Computed values

Within DFT (PBEsol), monoclinic KRbTiF4Cl2 in Cm is found to have a volume of 20.2 Å³/atom.
Within hybrid DFT (HSE06), FePdPt2 in P4/mmm (-1.5% uniaxial strain along [110]) is found to have a volume of 14.5 Å³/atom.